compound & space group & system & measured & theory & calculated bandgap energy [eV] \\
\hline
Mg3Au & P63/mmc & (0001) surface, 4.3 Å film & - & r²SCAN+rVV10 & 0.00 \\
spinel Rh$_{2}$MgO$_{4}$ & - & - & - & HSEsol & 3.07 \\
orthorhombic SnO & Pmn2$_{1}$ & - & SnO (P4/nmm): band gap = 0.7 eV (indirect, optical absorption) & DFT (LDA) & 1.33 \\
orthorhombic Na$_{2}$KCl$_{3}$ & Immm & - & - & DFT-PBEsol & 4.88 \\